Simulation summary

diamond cubic Si (space group Fd-3m), Pd on Si's site next to interstitial H, charge 0, spin 1/2, about C1 symmetry, nucleus: Si with 4 Si at 2.34 to 2.36 Å, 5.97 Å from the atom with the most spin | DFT-HSE06 | net spin on the atom (in its Voronoi cell): 0.034 electrons | net s spin on the atom (in its PAW sphere): 0.003 electrons | net p spin on the atom (in its PAW sphere): 0.012 electrons | net d spin on the atom (in its PAW sphere): 0.001 electrons